{"formula": "surface reaction CH₂CC_ads → CHCC_ads + H_ads on single-crystal Ir(211)", "xc": "rev-vdW-DF2", "remark": "this method missed its lab check", "reaction barrier measured from the adsorbed reactant [eV]": 1.15}
{"formula": "monoclinic zirconium oxide", "sg": "P2₁/c", "case": "O self-interstitial (Oᵢ), charge +1, spin 1/2, about C1 symmetry, nucleus: Zr with 8 O at 2.07 to 2.59 Å, 2.59 Å from the atom with the most spin", "xc": "PBEsol on HSE06 geometries", "remark": "this charge is never the stable one; the isotropic part is numerically unsure by about 3 MHz; the isotropic part lacks core polarization", "isotropic component of the ⁹¹Zr hyperfine tensor [MHz]": 2.46}
{"formula": "Sn₃Zr₅", "sg": "P6₃/mcm", "case": "relaxed using the r2SCAN functional", "xc": "HSE06 hybrid DFT", "average Fermi velocity [×10⁵ m/s]": 4.28}
{"formula": "Al₂O₃(0001) (α phase, clean surface)", "case": "ordered monolayer of the phosphonic acid C6H6F9O3P (R-PO(OH)2 → RPO3H* + H*, R = 1H,1H,2H,2H-perfluorohexyl, H* on a surface anion)", "xc": "rev-vdW-DF2", "remark": "this kind of calculation missed its lab check; at one density or more, protons moved, so the layer isn't quite the equation's product; at one density or more, includes a rearrangement of the surface", "SAM packing density with the lowest energy per adsorbate (2.04 vs 2.56 vs 3.41) [molecules/nm²]": 2.56}